First-principles data

Formula; Space group; Case; Functional; Remark; Result
CsKY2Cd2N4; I-42m; +0.8% biaxial strain in the (001) plane; DFT-PBEsol; -; "strain energy 1.296 meV per atom; average in-plane normal stress (+ tensile, − compressive) 1.174 GPa"
ZrSi₂O₆; C2; -; DFT-PBE; -; effective mass of electrons 0.64 mₑ
BaFe₂ZrO₆; R3; -; DFT-PBEsol; doubtful; harmonic mean of the directional hole effective masses 2.544 mₑ
Ga3AlN4; Cm; +1.5% uniaxial strain along [001]; DFT-PBEsol; -; atomic volume 11.2 Å3/atom